DFT results

Formula; Symmetry; Functional; Result
As1 Ni9 Ti2; #123; DFT-r2SCAN; "mean Ti Bader volume 8.8 Å^3; mean Ni Bader volume 11.6 Å^3; mean As Bader volume 14.2 Å^3"
F9 K3 Na2 Zn1; #164; DFT-r2SCAN; "mean K Bader volume 19.5 Å^3; mean Na Bader volume 7.1 Å^3; mean Zn Bader volume 7.0 Å^3; mean F Bader volume 15.4 Å^3"
O5 Si1 V2; #70; r2SCAN+U; "mean V Bader volume 8.1 Å^3; mean Si Bader volume 2.8 Å^3; mean O Bader volume 14.2 Å^3"
Ca3ZnO4; Cmmm; DFT-r2SCAN; "mean Ca Bader volume 11.1 Å^3; mean Zn Bader volume 10.6 Å^3; mean O Bader volume 14.4 Å^3"
Cu1 Fe8 Mn3 O16; #160; r2SCAN+U; "mean Cu Bader volume 11.5 Å^3; mean Mn Bader volume 11.5 Å^3; mean Fe Bader volume 7.6 Å^3; mean O Bader volume 12.6 Å^3"
Al3 Ni2 Pd1 Zr3; #189; DFT-r2SCAN; "mean Zr Bader volume 14.6 Å^3; mean Ni Bader volume 21.3 Å^3; mean Pd Bader volume 28.0 Å^3; mean Al Bader volume 11.4 Å^3"
Ca3 Ge4 Pt2; #12; DFT-r2SCAN; "mean Ca Bader volume 13.8 Å^3; mean Pt Bader volume 27.4 Å^3; mean Ge Bader volume 23.5 Å^3"
B12 Gd1 Ra1; #123; DFT-r2SCAN; "mean Ra Bader volume 23.4 Å^3; mean Gd Bader volume 17.3 Å^3; mean B Bader volume 9.0 Å^3"
Ca5Ge5Si2; C2/m; DFT-r2SCAN; "mean Ca Bader volume 14.5 Å^3; mean Ge Bader volume 31.6 Å^3; mean Si Bader volume 24.2 Å^3"
Ca1 Ga2 Pd2; #129; DFT-r2SCAN; "mean Ca Bader volume 13.9 Å^3; mean Pd Bader volume 22.8 Å^3; mean Ga Bader volume 16.9 Å^3"
Cu1 La1 O3; #127; DFT-r2SCAN; "mean La Bader volume 17.2 Å^3; mean Cu Bader volume 7.0 Å^3; mean O Bader volume 11.0 Å^3"
C21H15FO2; #4; r2SCAN+rVV10; "mean C Bader volume 10.5 Å^3; mean H Bader volume 6.5 Å^3; mean O Bader volume 14.5 Å^3; mean F Bader volume 15.7 Å^3"
Dy1 Na1 Ni1 O6 W1; #4; r2SCAN+U; "mean Na Bader volume 7.9 Å^3; mean Dy Bader volume 12.7 Å^3; mean Ni Bader volume 8.8 Å^3; mean W Bader volume 8.6 Å^3; mean O Bader volume 12.5 Å^3"
Ba1 Ir1 O6 Ti1; #149; DFT-r2SCAN; "mean Ba Bader volume 25.8 Å^3; mean Ti Bader volume 6.9 Å^3; mean Ir Bader volume 10.7 Å^3; mean O Bader volume 15.1 Å^3"
As2 O8 Sr1 Zn2; #14; DFT-r2SCAN; "mean Sr Bader volume 18.0 Å^3; mean Zn Bader volume 11.0 Å^3; mean As Bader volume 7.9 Å^3; mean O Bader volume 17.0 Å^3"
Na5 Sn2; #166; DFT-r2SCAN; "mean Na Bader volume 11.6 Å^3; mean Sn Bader volume 64.9 Å^3"
Zr2TiNi2Pd2As4; Pm; DFT-r2SCAN; "mean Zr Bader volume 13.7 Å^3; mean Ti Bader volume 10.5 Å^3; mean Ni Bader volume 13.1 Å^3; mean Pd Bader volume 18.8 Å^3; mean As Bader volume 20.8 Å^3"
As2 Pd8 Si1; #12; DFT-r2SCAN; "mean Pd Bader volume 15.8 Å^3; mean Si Bader volume 10.7 Å^3; mean As Bader volume 14.2 Å^3"
ZrIn2; Pnma; DFT-r2SCAN; "mean Zr Bader volume 18.1 Å^3; mean In Bader volume 24.5 Å^3"
Ag2 Cr1 O2; #164; r2SCAN+U; "mean Ag Bader volume 17.6 Å^3; mean Cr Bader volume 7.5 Å^3; mean O Bader volume 11.3 Å^3"
As1 Mo1 O6 Sr1; #149; r2SCAN+U; "mean Sr Bader volume 17.8 Å^3; mean Mo Bader volume 9.6 Å^3; mean As Bader volume 5.9 Å^3; mean O Bader volume 14.5 Å^3"
Ca2 Pa1 S6 Tl3; #12; r2SCAN+rVV10; "mean Tl Bader volume 29.8 Å^3; mean Ca Bader volume 13.4 Å^3; mean Pa Bader volume 18.6 Å^3; mean S Bader volume 30.0 Å^3"
Ce3 Rb4 Se8 U1; #166; r2SCAN+rVV10; "mean Rb Bader volume 28.9 Å^3; mean Ce Bader volume 21.7 Å^3; mean U Bader volume 23.1 Å^3; mean Se Bader volume 40.0 Å^3"
B4 Ir4 Nd1; #86; DFT-r2SCAN; "mean Nd Bader volume 17.9 Å^3; mean Ir Bader volume 17.5 Å^3; mean B Bader volume 7.1 Å^3"